According to r2SCAN+rVV10, CsAgBaBr4 (P21/m, #11) has a CBM effective mass of 0.41 m_0.
According to r2SCAN+rVV10, RbIn2PuBr6 (P1, #1) has a Pu-projected spin moment magnitude from a calculation with spin-orbit coupling of 4.63 μ_B.
According to r²SCAN, Hf2FeSi2 (P4/mbm) has an unscreened intraband plasma energy of 3.10 eV, a lowest-energy plasmon of 19.02 eV, a solar energy absorption of an opaque layer of 49 %, a light transmittance τv of a 10 nm layer of 26 %, a hyperbolic window width of 0.00 eV and a mean interband ε″ (800–2500 nm) of 29.
According to r²SCAN, Ca3In4Ge2 (P-62m, #189) has a lightness (L*) of 83, a CIELAB a* (+ red, − green) of -1, a CIE 1976 b* coordinate of 1 and a chroma C* of 1.
At the r²SCAN level, Fe4ZnGaC2 (P-6m2, #187) shows a volume dependence of the magnetic moment, ∂ln m/∂ln V of 0.65 and a bulk modulus of elasticity of 186 GPa.
According to r2SCAN + spin-orbit coupling, C6H6KLiO7 (P-1) has a r2SCAN+SOC band gap of 4.99 eV.
At the r²SCAN level, YPd5Au2 (Pbam) shows an Y 4d orbital occupancy per atom of 2.0, a centroid of the occupied Y 4d PDOS (EF = 0) of -3.27 eV, a Pd 4d orbital occupancy per atom of 9.4, a centroid of the occupied Pd 4d PDOS (EF = 0) of -2.39 eV, an Au 5d orbital occupancy per atom of 9.7 and a centroid of the occupied Au 5d PDOS (EF = 0) of -4.42 eV.
According to r2SCAN+U, CaNpF6 (Fm-3m, #225) has an electric field gradient Vzz at Ca of 0.00 ×10²¹ V/m², an electric field gradient Vzz at Np of 0.00 ×10²¹ V/m², an electric field gradient Vzz at F of 4.61 ×10²¹ V/m² and a (Vxx − Vyy)/Vzz at the F site of 0.00.
At the r²SCAN level, SrInAl (Pnma, #62) shows a resistivity–mean free path product along the worst axis of 66.6 ×10⁻¹⁶ Ω m².
According to r2SCAN+rVV10, Cd(BF4)I (C2/m, #12) has a convex hull distance ΔE_hull of 56 meV/atom, a cohesive energy Ec of 4.23 eV per atom, a ρ of 4.18 g/cc and a formation energy per atom including spin-orbit coupling of -2.426 eV per atom.
At the r²SCAN level, HfCu2Au (Pmmn) shows an Im ε_inter at ħω = 3 eV of 15 and an Im ε_inter at ħω = 5 eV of 11.
According to r²SCAN, RbCl2F7 (P-1, #2) has a distance between the nearest chlorine and fluorine atoms of 1.67 Å and a distance between the nearest rubidium and fluorine atoms of 2.84 Å.
According to r²SCAN, PtAuGe3 (C2/m, #12) has an Im ε_inter at ħω = 0.5 eV of 76, an Im ε_inter at ħω = 0.75 eV of 56, an Im ε_inter at ħω = 1 eV of 49, an Im ε_inter at ħω = 1.25 eV of 39, an Im ε_inter at ħω = 1.5 eV of 27 and an Im ε_inter at ħω = 2 eV of 24.
According to r2SCAN+rVV10, Na3(NO3)(SO4)·H2O (P21/m) has a mean atoms-in-molecules (AIM) basin volume for Na of 8.3 Å^3, a mean atoms-in-molecules (AIM) basin volume for N of 6.2 Å^3, a mean atoms-in-molecules (AIM) basin volume for H of 1.9 Å^3, a mean atoms-in-molecules (AIM) basin volume for S of 3.5 Å^3 and a mean atoms-in-molecules (AIM) basin volume for O of 17.3 Å^3.
According to r²SCAN, ordered LaZr0.5Ti0.5Ir (Ibam, #72) (remark: metallic, and in good metals electrons carry most of the heat) has a bulk/shear modulus ratio of 4.49, a longitudinal sound velocity of 3.65 km s⁻¹, a transverse elastic wave velocity vt of 1.51 km s⁻¹, an average elastic wave velocity vm of 1.71 km s⁻¹, a Debye temperature (ΘD) of 178 K and a theoretical minimum κL of 0.45 W m⁻¹ K⁻¹.
According to r2SCAN+rVV10, Hg2ZnTe3 (Cc, #9) has an electric field gradient Vzz at Zn of -0.38 ×10²¹ V/m², a (Vxx − Vyy)/Vzz at the Zn site of 0.41, a magnitude of the Zn quadrupole coupling constant of 1.13 MHz and a highest pure quadrupole resonance frequency of zinc of 0.328 MHz.
At the r²SCAN level, Ni2S3 (R-3c, #167) shows a density of states at the Fermi level of 0.33 per eV per atom.
According to r2SCAN+rVV10, NaCa2SbCl8 (P2/m) has a Sb 5s orbital occupancy per atom of 2.0, a VBM-referenced center of mass of the occupied Sb 5s partial DOS of -7.02 eV, a Sb 5p orbital occupancy per atom of 1.9, a Cl 3p orbital occupancy per atom of 5.6 and a VBM-referenced center of mass of the occupied Cl 3p partial DOS of -2.09 eV.
At the r2SCAN+U level, Mn3Cr(PO4)4 (Pm, #6) shows a chromium site moment of -2.39 μ_B.
According to r²SCAN, Y2ScZrP4 (P2/m, #10) has a shear modulus of 73.7 GPa, an elastic modulus (E) of 179 GPa, a Poisson ratio of 0.22, a ρ of 4.42 g/cc, a bulk modulus of elasticity of 106 GPa and a universal elastic anisotropy index of 0.45.
At the r2SCAN + spin-orbit coupling level, beta-Y2NCl3 (C2/m, #12) shows an energy separation of the spin-split valence bands of 0.00 meV, a valence-band spin-splitting strength αv of 0.00 eV Å, a spin splitting of the conduction band of 0.00 meV and a coefficient α of the linear-in-k spin splitting in the conduction band of 0.00 eV Å.
At the r²SCAN level, Ca2Pt2Sn (C2/c) shows a resistivity–mean free path product along the worst axis of 30.8 ×10⁻¹⁶ Ω m².
At the r²SCAN level, MgRhPt (Imma, #74) shows an Im ε_inter at ħω = 3 eV of 11 and an Im ε_inter at ħω = 5 eV of 5.4.
According to r²SCAN, Ba3Sr2In4 (P-3m1, #164) has a stiffness coefficient c11 of 43.7 GPa, a stiffness coefficient c12 of 16.1 GPa, a stiffness coefficient c13 of 6.1 GPa, a stiffness coefficient c33 of 43.0 GPa, a stiffness coefficient c44 of 11.8 GPa and a stiffness coefficient c14 of -3.8 GPa.